Simulation summary

With GGA-PBEsol, we obtain for Ga$_{3}$PAsSb (space group P3m1) a unit cell dimension a of 4.057 angstrom, a unit-cell parameter c of 9.965 angstrom, a calculated density of 5.105 g/cm³, an average nearest-neighbour interatomic distance of 2.434 angstrom and a shortest nearest-neighbor distance of 2.363 angstrom.

Calculations on Sn4S7Te (space group R3m) with GGA-PBEsol yield a unit cell dimension a of 7.520 angstrom and a unit-cell parameter c of 17.88 angstrom.